Calculated properties

| crystal | space group | system | method | wire-grid extinction ratio at 193 nm [dB] | wire-grid transmittance at 193 nm [%] |
|---|---|---|---|---|---|
| Ca₂PdO₄ | #55 | - | Meep, on r²SCAN with the gap of HSE06 | 18.7 | 28 |
| MnSnN2 | Pna21 | gap: HSE06, wavelength: 193, period: 100, width: 30, height: 150 | Meep, on r²SCAN with the gap of HSE06 | 35.6 | 24 |